DFT-LDA run on ZnP₂ (zinc diphosphide) (Pna2₁), (010) surface, 10.2 Å thick film (remark: doubtful: it includes the strain energy of another functional's geometry) finished: γ_surf = 1.4 J/m^2
r2SCAN meta-GGA run on Ga₆P₅Sb (Cm), neutral P-site vacancy (site 1 of 3), 36-atom supercell, elemental reference states finished: energy of formation = 3.0 eV
GW (G0W0@r²SCAN) run on BaSr₂CaTe₄ (P2/m) finished: computed largest gap near EF = 2.809 eV, computed HOMO-LUMO energy gap ΔEHL = 2.809 eV
r²SCAN+D3(BJ) run on Ge₃SSe₅ (P31m) finished: crystal density = 5.328 g/cc, ⟨dNN⟩ = 2.492 Å, unit-cell parameter a = 6.172 Å, average distance between Ge and its 6 nearest neighbours = 2.529 Å
PET-OMat-S (machine-learned potential) run on HgZn₂Se₃ (Cc), Au-on-Hg substitution, site fraction 1/6 finished: substitution energy E_sub = 0.8 eV
PET-OMAD-S (machine-learned potential) run on Ti₄AuIn₃(110) surface (P4/mmm), 10.4 Å thick film finished: γ_surf = 1.4 J/m^2
r2SCAN meta-GGA run on Zr4HfWPd2Si8 (Cm) finished: average distance between W and its 7 nearest neighbours = 2.654 Å
SevenNet-0 (machine-learned potential) run on Hf3Zr2C2N3 (I4mm) finished: compression modulus = 243 GPa
r²SCAN+rVV10 run on Sc₂Se (P6₃/mmc), Ta-on-Sc substitution, site fraction 1/16 finished: electronic DOS in a window of about ±0.4 eV centered on the Fermi energy = 1.135 states/eV per atom
HSE06 hybrid DFT run on wolframite-type gallium niobate, vanadium-on-Nb substitution, site fraction 1/8 finished: unit-cell parameter a = 4.586 Å, b = 5.566 Å, lattice parameter c = 4.914 Å, average distance from the impurity site to the 6 nearest atoms = 1.908 Å, change in average atomic volume = -0.922 %
PET-MAD-S 1.6 (machine-learned potential) run on MgLaAu2Zn2 (P-3m1) finished: V/N = 20 Å³/atom
HSE06 hybrid DFT run on MgInVCl₆ (P312) finished: magnetic moment per atom = 0.2 μB/atom
TPSSh run on InAs (indium arsenide), W-on-In substitution, site fraction 1/16 (remark: doubtful: the moment doesn't fit the electron count, so bands are partly filled on this k-mesh) finished: computed largest gap near EF = 0.333 eV, computed HOMO-LUMO energy gap ΔEHL = 0.000 eV, net spin magnetic moment per cell = 1.25 μB, highest spin magnetic moment among all atomic sites = 0.818 μB; vs lab value: undoped InAs (F-43m): band gap 0.35 eV (298 K)
MACE-MPA-0 (machine-learned potential) run on RuCoNiAl (I-4m2), (100) surface, 5.4 Å film finished: γ_surf = 2.3 J/m^2
r2SCAN meta-GGA run on Ba₂CuGa₃Al₄ (C222) finished: electronic DOS in a window of about ±0.4 eV centered on the Fermi energy = 0.336 states/eV per atom
DFT (PBEsol) run on Sr₂Au₄AlSn₃ (P4̄m2), Eu-on-Sr substitution, site fraction 1/6 finished: unit-cell parameter a = 4.547 Å, lattice parameter c = 11.29 Å, average distance from the impurity site to the 16 nearest atoms = 3.543 Å, change in average atomic volume = -0.542 %